Computed values

According to TASK, As substituting for Sb in Sc2SbSe (space group P-6m2) (1 in every 12 substituted) has an electronic density of states near the Fermi level (within about 0.4 eV) of 0.408 states/eV per atom.
According to PET-OMat-S (machine-learned potential), W2Ni5Pt (space group P-4m2) (long dopant–dopant distance) has an energy of the pair relative to the two isolated defects of 0.013 eV.